| Formula | Symmetry | Case | Functional | Remark | Electron affinity [eV] | experimental value |
|---|---|---|---|---|---|---|
| r-BN | R3m | nanosheet, 5 ML | rSCAN | doubtful | 1.21 | BN (cubic, F-43m): electron affinity -0.3 eV |
| diaspore (AlHO2) | Pnma | (010) surface, film thickness 5.7 Å | PBEsol | - | 2.81 | - |
| AlGaNP | Cm | (010) surface, film thickness 7.0 Å | PBE+D3 | - | 3.85 | - |
| AlBN2 | - | (010) thin film, ~10 Å thick, indexed on the ordered crystal's axes, outermost Al replaced by Sc | PBE | - | 2.03 | - |